DFT results

DFT (r2SCAN) predicts that the (101) surface of CoTiZr in Pnma (spin polarisation off) has a workfunction of 3.56 eV.
r²SCAN, at 300 K with vibrations predicts that Al₂InSc₂ in P4/mbm has a phonon-corrected volume V at 300 K from the r2SCAN meta-GGA of 20.53 Å^3/atom.
r²SCAN+U gives CoCaGe₂O₆ in C2/c a bulk modulus K of 109 GPa.
Boltzmann equation in r²SCAN predicts that Sc2TeSe2 in Immm has an off-diagonal share of the lattice thermal conductivity at 300 K from r2SCAN Boltzmann transport of 2.06 %, a max-to-min anisotropy ratio of the phonon thermal conductivity at 300 K from r²SCAN BTE calculations of 1.57, a 300 K lattice thermal conductivity (LTC) in the lowest-κ direction from r2SCAN Boltzmann transport calculations of 4.73 W/(m K), a mean relative phonon linewidth at 300 K (r2SCAN) of 2.0 % and an average lattice thermal conductivity at 300 K from the Boltzmann transport equation with r2SCAN of 6.31 W/(m K).
DFT (r2SCAN) predicts that B-niobium pentoxide in C2/c (spin polarisation off) has a formation energy of -2.89 eV per atom. In the lab, Nb2O5 (high-temperature form, P2/m) shows a formation enthalpy of -454 kcal/mol (298 K).
HSEsol, of the electrons alone, at long wavelengths gives Zn₂Si₂As₃P in C2 a Δn of 0.020 and a RI of 3.158.
hybrid DFT (HSE06) predicts that Y₆C₂O₂N in C2/m has a net magnetic moment μ of 0.00 Bohr magnetons per atom.
r²SCAN+U gives TaNiO₃ in P-1 a V/N of 12.4 Å^3/atom.
Boltzmann transport in two models of scattering (r²SCAN's bands fitted to HSE06's, with spin-orbit coupling) gives kochkarite (Bi₄PbTe₇) (temperature: 600, bands: hse06, doping: 20) a dual-sign Seebeck coefficient at 600 K of 0.0 μV K⁻¹.
r²SCAN with the coupling to phonons gives NiWB₂ in Pnma a Sommerfeld constant γ from r2SCAN of 2.59 mJ/(mol K²).
DFT (r2SCAN) predicts that the (10-10) surface of Ni₉Fe₂Sb in P-3m1 has a surface energy γ of 1.98 J m-2.
DFT (r2SCAN) gives La3BiO6 in C2/m a computed band gap of 3.35 eV.